{"compound": "Cl4InOOs", "space_group": "C2/m, #12", "method": "r2SCAN+rVV10", "remark": "without LO-TO splitting", "maximum zone-center phonon frequency (no LO-TO splitting) [cm-1]": 844}